compound; space group; system; theory; result
Ga5AlP6; C222; -2.4% biaxial strain in the (001) plane; GGA-PBEsol; "harmonic average of the effective mass of holes over crystal directions 0.236 m0; strain energy per atom 10.56 meV per atom; average in-plane stress (tensile positive) -3.593 GPa"
Fe5Co6Pt2Ni; No. 99; -; GGA-PBEsol; average volume per atom 11.5 Å³ per atom
Mg2Zn3O5; R3m; -; GGA-PBEsol; average volume per atom 11.8 Å³ per atom
CdSnHg2S4; No. 47; -; GGA-PBEsol; mean density of states in a window of roughly ±0.2 eV centred on E_F 0.181 states/eV per atom